Computed values

formula, system, functional, remark, result
the fourth transition state in the aqueous cleavage of the Zr-O bond of Zr(OH)3-OZr(OH)3 (a cluster model of ZrO2) by HF, "6 further explicit waters, etchant at 1 mol/L, a path on which the metal first binds the new group; at this point: Zr-O breaks", B3LYP-D4/C-PCM, the vibrations don't confirm a saddle, Zr-O distance (bond to the leaving group) 3.342 Å; magnitude of the imaginary frequency 24 cm-1
third activated complex of the reaction in which HF splits the zirconium–oxygen bond of Zr(OH)3-OZr(OH)3 (a cluster mimicking ZrO2) in aqueous solution, "6 further explicit waters, etchant at 1 mol/L, a path on which the metal first binds the new group; at this point: 2 H transfers", B3LYP-D4/C-PCM, -, Zr-O distance (bond to the leaving group) 2.297 Å; magnitude of the imaginary frequency 694 cm-1
the first intermediate in the aqueous cleavage of the Zr-O bond of Zr(OSiH3)2(OH)-OSiH3 (a cluster model of a silicate of Zr) by H2O2 (keeping its O-O bond), "3 further explicit waters, etchant at 1 mol/L, a path on which the metal first binds the new group; at this point: with the bond whole and a new group other than water on the metal", B3LYP-D4/C-PCM, -, Zr-O distance (bond to the leaving group) 1.999 Å